Calculated properties

We ran r2SCAN ΔSCF on r2SCAN+rVV10 geometries on a surface Ru atom (bonded to H, 6 Al and 4 Ru, and to C of the adsorbate; 0.1 Å above the adsorbate-free surface's top heavy atom) beside reacted SiHMe3 (split into C2H6Si (on Ru), H (on Ru) and CH3 (on Ru)) on bare RuAl(110) (coverage 1.00 per nm²) (remark: its lab check passed, but had no case like this; its calibration, in a metal, may not carry over; other products may be lower) and found that its core-level Ru 3d5/2 binding energy (from the Fermi level, calibrated to one measured line) is 278.80 eV.

We ran PBEsol ΔSCF on r2SCAN+rVV10 geometries on a surface Ru atom (bonded to 9 Ru, and to N of the adsorbate; 0.1 Å above the adsorbate-free surface's top heavy atom; one of 2 alike) beside reacted SiH(NMe2)3 (split into C6H18N3Si (on Ru) and H (on Ru)) on clean (0001) surface of ruthenium (surface coverage 0.99 nm⁻²) (remark: its lab check passed, but had no case like this; other products may be lower) and found that its core-level Ru 3d5/2 binding energy (from the Fermi level, calibrated to one measured line) is 279.87 eV and its core-level Ru 3d5/2 binding-energy shift (relative to the substrate's own line) is -0.12 eV.

We ran r2SCAN ΔSCF on r2SCAN+rVV10 geometries on a Ru atom (bonded to H and 10 C) of intact adsorbed RuCp2 on p(2×2)-O/Ir(111) (0.25 ML, fcc hollow) (surface coverage 0.98 nm⁻²) (remark: its lab check passed, but had no case like this; partly dissociated, with a bond stretched by over 18%; its calibration, in a metal, may not carry over; less sure for a transition metal in a compound) and found that its core-level Ru 3d5/2 binding energy (from the Fermi level, calibrated to one measured line) is 280.80 eV.

When a Ru atom (bonded to 4 O) of intact adsorbed RuO4 on clean (110) surface of tungsten (surface coverage 0.88 nm⁻²) is calculated with r2SCAN ΔSCF on r2SCAN+rVV10 geometries (remark: its lab check passed, but had no case like this; partly dissociated, with a bond stretched by over 18%; its calibration, in a metal, may not carry over; at best metastable, as a reacted form is lower; less sure for a transition metal in a compound), the core-level Ru 3d5/2 binding energy (from the Fermi level, calibrated to one measured line) is 280.96 eV.